Computed values

hexagonal Ge3Si3N8 (space group P-6), neutral point defect V_Si, 28 atoms per supercell
functional: PBE
average outward movement of the atoms coordinating the defect site: 0.112 Å
maximum host-atom displacement: 0.239 Å

tetragonal ZnLaPO (space group P4/nmm), neutral point defect V_Zn, 32-atom supercell, -2.4% in-plane biaxial strain, (001)-oriented in the ordered crystal's frame, pure-element reservoirs
functional: PBE
remark: doubtful
E_f: 1.63 eV

In2BP2As (space group I-4m2), (100) surface, 5.7 Å film
functional: PBEsol
surface energy: 0.61 J/m²

rhombohedral MoZr3C4 (space group R-3m), neutral point defect V_C (next to 6 Zr), 32-atom cell, μi = μi(pure element)
functional: PBEsol
E_f: 1.10 eV

wurtzite AlN (space group P63mc), neutral N interstitial, 48-atom cell, N-rich
functional: r2SCAN+D4
remark: doubtful: it includes the strain energy of another functional's geometry
E_f: 4.79 eV

rhombohedral NiMnS2(10-10) surface (space group R-3m), 5.8 Å thick film
functional: LDA
remark: doubtful
surface energy: 0.17 J/m²

CdI2-type magnesium diiodide, two-dimensional crystal, 1 layer thick
functional: rev-vdW-DF2
calculated VBM–CBM gap: 3.61 eV

trigonal GaInAsSb(11-20) surface (space group P3m1), 8.7 Å thick film
functional: PBE+D3
EA: 3.96 eV

orthorhombic ZnCd4Te5 (space group Imm2)
functional: PET-MAD-S 1.6 (machine-learned potential)
average volume per atom: 33.8 Å³/atom

Ag (space group Fm-3m), (111) surface, 7.0 Å film
functional: SCC-DFTB (tight binding)
surface energy: 1.09 J/m²
observed: Ag (Fm-3m): mean surface energy 1.14 J/m² (crystal-vapour)

monoclinic GeSi3 (space group Pm)
functional: HSE06@PBE
calculated largest Eg near the Fermi energy: 1.049 eV
calculated gap between the highest occupied and lowest unoccupied levels: 1.049 eV

rhombohedral SnGeSeTe(0 1 0) surface (space group R3m), 6.3 Å thick film
functional: PW91
EA: 4.26 eV

In2SSe2, point defect Pb_In (next to 1 S and 3 Se) in a sheet, with 12.5% lead
functional: vdW-DF-cx
remark: doubtful: the moment doesn't fit the electron count, so bands are partly filled on this k-mesh
total spin moment per cell: 0.517 μB
maximum spin magnetic moment on a single atom: 0.102 μB

FeSi-type ZrSb(0 0 1) surface, 11.2 Å thick film
functional: BLYP
remark: doubtful: it includes the strain energy of another functional's geometry
surface energy: 0.58 J/m²

Ti2NbN3 (space group I4/mmm), (001) surface, 19.2 Å film
functional: PBEsol
electronic density of states near the Fermi level (within about 0.2 eV): 0.428 states/eV per atom

PtAl, (110) film, about 13 Å thick, with Ga for the outermost Al
functional: PBE+rVV10L
calculated VBM–CBM gap: 0.00 eV